DFT results

Calculations on beta-Co with PBE yield a θD from the mean sound velocity of 507.9 K. In the lab, Co (Fm-3m) shows a Debye temperature of 410 K (cubic).
With HSE06, we obtain for K1 Lu1 O6 Ti2 in Amm2 a calculated VBM–CBM gap of 3.96 eV.
Calculations on a sheet of BiInSe3 (+2.4% uniaxial strain in its plane, at right angles to a shortest lattice vector) with PBE yield an ionization energy of 5.83 eV.
Calculations on Cs1 I3 Mn1 in P6_3/mmc with LDA (remark: doubtful) yield an electron band mass of 1.66 m_e.
Calculations on Zr4NbN5 in R-3m with SevenNet-l3i5 (machine-learned potential) yield an incompressibility of 253 GPa.
With PBE, we obtain for Ga1 In3 O6 in R3 (uniaxial strain ε = +2.4% along [0001]) a strain energy of 3.407 meV per atom and a uniaxial stress σ (positive in tension) of 4.106 GPa.
With r2SCAN, we obtain for In2BSb3 in P-3m1 (+1% biaxial strain in the (11-20) plane) a calculated VBM–CBM gap of 0.00 eV.
Calculations on La2 O2 Se1 in P-3m1 with PBEsol yield a static dielectric constant ε0 of 16.3.